Simulation summary

Tc3Al intermetallic in P4/mmm, #123; r²SCAN; heat of formation -0.22 eV/atom
rubidium scandium selenide RbSc4Se5 in P-6m2, #187; r2SCAN+rVV10; heat of formation -1.85 eV/atom
sodium lithium tungsten oxide NaLiWO4 in Cc, #9; r²SCAN; heat of formation -2.35 eV/atom
HLuO2 in P21/m, #11; PBE; heat of formation -2.59 eV/atom
calcium cobalt iron oxide Ca2CoFeO6 in R-3, #148; r2SCAN+U; heat of formation -2.04 eV/atom
calcium cadmium phosphide CaCd2P2 in P-3m1, #164; r²SCAN; heat of formation -0.72 eV/atom
calcium gold arsenide CaAuAs in P-62m, #189; r²SCAN; heat of formation -0.93 eV/atom
LiWN2H3 in P-6m2; vdW-DF3-opt2; heat of formation -0.49 eV/atom
BHf3N3Ti in Pm-3m, #221; r²SCAN; heat of formation -1.60 eV/atom
LiZnNb3O9 in Cc; r²SCAN; heat of formation -2.67 eV/atom
rock salt CV in Fm-3m, #225; r²SCAN; heat of formation -0.53 eV/atom; vs expt.: formation enthalpy = -100 kJ/mol (NaCl-type)
CdP2Si chalcopyrite; r2SCAN+rVV10; heat of formation -0.28 eV/atom; vs expt.: formation enthalpy = -108.8 kJ/mol, or -0.2819 eV/atom